Simulation summary

PtCrTe4 in P2/m | r2SCAN+rVV10 | mean atoms-in-molecules (AIM) basin volume for Pt 20.8 Å3 | mean atoms-in-molecules (AIM) basin volume for Cr 12.2 Å3 | mean atoms-in-molecules (AIM) basin volume for Te 30.2 Å3
InGa2Sn in P4/mmm | r2SCAN meta-GGA | 5s-projected electron count per In site in the occupied bands 1.2 | centroid of the occupied In 5s PDOS (EF = 0) -4.59 eV | 5p-projected electron count per In site in the occupied bands 1.7 | centroid of the occupied In 5p PDOS (EF = 0) -4.35 eV | 4s-projected electron count per Ga site in the occupied bands 1.4 | centroid of the occupied Ga 4s PDOS (EF = 0) -4.98 eV
Ir4La2Ge3As in P-4m2, No. 115 | r2SCAN meta-GGA | real dielectric function ε1(633 nm) 1.1 | absorptive part ε2 of the complex permittivity for 633 nm light 15
NpNa5O4 in C2/m, No. 12 | r2SCAN meta-GGA | magnetic moment 0.0 Bohr magnetons per atom
TaLaBa2O6 in C2/m, No. 12 | r2SCAN meta-GGA | density of states effective mass for electrons 1.7 m₀ | effective density of states for electrons at T = 300 K 5.7e+19 cm^-3 | spacing of the two lowest CBs 0.11 eV | hole effective mass mh* 2.9 m₀ | m*_DOS,h 8.7 m₀ | valence band effective density of states Nv at 300 K 6.4e+20 cm^-3
Pd3LaAs2 in C2/m, No. 12 | r2SCAN meta-GGA | average QTAIM charge of La 1.65 e | average QTAIM charge of Pd -0.28 e | average QTAIM charge of As -0.40 e
C10H13N3O in P-1, No. 2 | r2SCAN + SOC | spin splitting of the valence band 0.00 meV | valence-band linear Rashba/Dresselhaus spin-splitting coefficient 0.00 eV Å | magnitude of the conduction-band spin splitting 0.00 meV | spin-splitting parameter α of the conduction band 0.00 eV Å
Ca4Pd3Au in Pmm2 | r2SCAN meta-GGA | Ca 3d projected DOS at the Fermi level (states/eV per Ca atom) 0.26 | Pd 4d projected DOS at the Fermi level (states/eV per Pd atom) 0.076 | Au 5d projected DOS at the Fermi level (states/eV per Au atom) 0.029
lanthanum chromite in Pnma, No. 62 | r2SCAN+U shifted to the HSE06 gap | refractive index in the long-wavelength limit 2.17 | ε∞ 4.71 | refractive index at 589 nm 2.22 | optical anisotropy Δn in the long-wavelength limit 0.020 | birefringence (λ = 589 nm) 0.021 | Vd 35
Mg6In5Sn in Immm | r2SCAN meta-GGA | bare conduction-electron plasma energy Ep 8.56 eV | minimum unscreened plasma energy over polarizations 7.95 eV | first (lowest) plasmon energy 11.75 eV | Q_LSP (−ε′/ε″) at 633 nm 0.86 | solar absorptance αs (opaque) 17 % | T_lum (film thickness 10 nm) 13 %
CoLa5 in C2/m, No. 12 | r2SCAN meta-GGA | DOS(EF) 1.01 per eV per atom
C16H18ClNO3 in P-1, No. 2 | HSE06 hybrid DFT | computed band gap 1.9 eV